compound	space group	case	experimental value	functional	calculated smallest direct gap [eV]
Sb2SSeTe	Pm	sheet, 2 layers	-	PBEsol+D3(BJ)	0.478
wurtzite gallium(III) arsenide (11-20)	-	slab thickness = 8.0 Å	bulk GaAs (zincblende, F-43m): band gap 1.4 eV	HSE06	2.376